DFT results

At the PBEsol level, KRb₃Sr₄Bi₄ (I4mm, #107) (+3.6% (001) biaxial strain, out-of-plane dimension fixed) (remark: without LO-TO splitting) shows a highest-frequency Γ mode without LO–TO splitting of 134 1/cm.
At the PBEsol level, CaVZnF₆ (P312, #149) shows a V/N of 13.1 Å³/atom.
According to OFR2, AgBSe₂ (I4̄2d, #122) has an average electron effective mass of 0.15 m_0.
At the r2SCAN level, Ba₂CaMgZn₂Se₆ (C2/m, #12) shows a computed VBM–CBM gap of 2.33 eV.